Computed values

When GaNiTe2 (P3m1, #156) is calculated with r²SCAN+rVV10, the heat of formation is -0.31 eV/atom.
When Na3AcBi2Se4S2 (C2/m) is calculated with DFT-r2SCAN, the heat of formation is -1.25 eV/atom.
When Ca3GaLaSb4 (Immm, #71) is calculated with DFT-r2SCAN, the heat of formation is -1.06 eV/atom.
When BiLi2Mg3SbTe (P3m1, #156) is calculated with r²SCAN+rVV10, the heat of formation is -0.69 eV/atom.
When Bi2HfO6Pd (Pmna, #53) is calculated with r²SCAN+rVV10, the heat of formation is -1.87 eV/atom.
We ran r²SCAN+rVV10 on CuMgMnPtSe4 (P-4m2, #115) and found that its heat of formation is -0.66 eV/atom.
When BaGa2Se5Sr (Pbca, #61) is calculated with r²SCAN+rVV10, the heat of formation is -1.51 eV/atom.
We ran DFT-r2SCAN on C2FIn3 (P1, #1) and found that its heat of formation is -0.60 eV/atom.
When InO3Ru (P2_1/c, #14) is calculated with DFT-r2SCAN, the heat of formation is -1.25 eV/atom.
When RhTe4Zr (P-3m1, #164) is calculated with r²SCAN+rVV10, the heat of formation is -0.72 eV/atom.
When AlN (Fm-3m) is calculated with DFT-r2SCAN, the heat of formation is -1.46 eV/atom. Experiment gives AlN (P63mc) a formation enthalpy of -318 kJ/mol (298.15 K).
We ran DFT-r2SCAN on NbPdZn2 (Fm-3m, #225) and found that its heat of formation is -0.14 eV/atom.